* ordered Ta0.5Nb0.5VO5 (No. 75), N on the O site (site 4 of 4), 1 of 20 replaced: PBEsol lattice constant a 6.793 Å, lattice constant c 4.035 Å, mean distance from the doped site to its nearest neighbour 1.873 Å, change in volume per atom 0.830 %
* ordered NbAs0.5P0.5 (No. 44), C on the As site, 1 of 9 replaced: PBE density of states within about 0.4 eV of the Fermi level 0.321 states/eV per atom
* ordered Cd0.5Zn0.5Al1.5Ga0.5O4 (No. 2): MACE-MPA-0 (machine-learned potential) shear modulus (Hill average) 80.20 GPa, Young's modulus (Hill average) 209.9 GPa, highest zone-centre vibration of the computed cell 696.8 cm⁻¹, energy of mixing from CdZnGa4O8 and CdZnAl4O8 in the C2/m structure 6.479 meV/atom
* TaCuAl10 (No. 2), neutral vacancy on the Al sublattice (next to 9 Al and 3 Cu), 36-site supercell, all Δμ = 0 relative to the elemental phases: r²SCAN (remark: doubtful: it includes the strain energy of another functional's geometry) defect formation energy 0.25 eV
* TiSi2O6 (C2): PBEsol volume 14.7 Å³/atom
* MoW3S8, sheet: PBE electron affinity 3.88 eV
* ordered LiBa0.5Sr0.5F3 (No. 123), Cd on the Li site, x_Cd = 25%: LDA (remark: doubtful) net spin moment of the cell 0.375 μB, largest spin moment on one atom 0.184 μB
* YInGa2O6 (R3), neutral In-on-Y antisite, 40-atom cell, from the pure elements: PBEsol (remark: doubtful: it includes the strain energy of another functional's geometry) defect formation energy 4.96 eV
* hcp Ni (10-10) surface (No. 194), film thickness 10.6 Å: vdW-DF-cx density of states within about 0.2 eV of the Fermi level 1.890 states/eV per atom, spin polarisation near the Fermi level -82.51 %, largest spin moment on one atom 0.693 μB
* Y2C2IBr, sheet: PBEsol energy of formation -1.12 eV/atom
* ordered PbS0.8Se0.2 (11-20) surface (No. 166), film thickness 6.3 Å: PBE (remark: doubtful: it includes the strain energy of another functional's geometry) surface energy 0.58 J/m2
* WMoO5 (No. 38): PBEsol density of states within about 0.2 eV of the Fermi level 0.309 states/eV per atom
* Li2O (110) surface (No. 225), film thickness 14.7 Å: PBE electron affinity 1.43 eV
* ordered In0.25Al0.75As (No. 38): r²SCAN hole mass (harmonic mean over directions) 0.229 m_e
* ordered Ge1.5Si1.5N4 (No. 174), neutral vacancy on the N sublattice (next to 3 Si), 28 atoms per supercell: RPBE largest spin moment on one atom 0.103 μB
* Mg2Pt3O8 (No. 166), Bi on the Mg site, 1 of 4 replaced: MACE-MPA-0 (machine-learned potential) substitution energy 3.27 eV
* LiFeP (No. 129), Se on the P site, 1 of 8 replaced: MACE-MPA-0 (machine-learned potential) substitution energy 0.37 eV
* Cu3Sn (100) surface (No. 59), film thickness 4.3 Å: revPBE work function 4.36 eV
* rutile-type ZrO2 (100) surface (No. 136), film thickness 9.8 Å: HSE06@PBE electron affinity 2.90 eV; vs measured: ZrO2 (phase not stated): electron affinity 2.5 eV
* InAu2Bi (No. 187): PBEsol energy of formation -0.14 eV/atom
* Nb2CP MAX phase (11-20) surface, film thickness 8.2 Å: LDA density of states within about 0.2 eV of the Fermi level 0.648 states/eV per atom
* GeSb2Te4 (No. 160): r2SCAN+rVV10 lattice constant a 4.242 Å, lattice constant c 41.95 Å, density 6.297 g/cm³, mean distance to the nearest neighbour 2.965 Å, mean spacing of the layers 13.98 Å; vs measured: GeSb2Te4 (stable, layered, R-3m): density 6.467 g/cm³ (calculated from lattice parameters)
* Bi3SbSn4O14 (No. 166): BLYP hole mass (harmonic mean over directions) 4.259 m_e
* ordered Mg0.5Cd0.5In2O4 (No. 216): PBEsol (remark: doubtful) hole mass (harmonic mean over directions) 7.644 m_e